TPSSh gives monoclinic MgZn$_3$STe$_3$ [Pm] an atomic volume of 27 Å³/atom.
PBEsol gives tetragonal CsCdAs [P4/nmm] a lowest zone-centre optic mode frequency (negative when imaginary) of 38.67 cm^-1.
SCAN gives Zr at the Al position (6-fold site) in delta-Al$_3$Ni$_2$ [P$\bar{3}$m1] (1 in every 18 substituted) a DOS near E$_F$ (about ±0.4 eV) of 0.299 states/eV per atom.
MS-B86bl gives a (100) slab of tetragonal LaIr$_2$Al$_2$ [P4/nmm] (10.7 Å thin film) (remark: doubtful: it includes the strain energy of another functional's geometry) a surface energy σ of 1.6 J/m².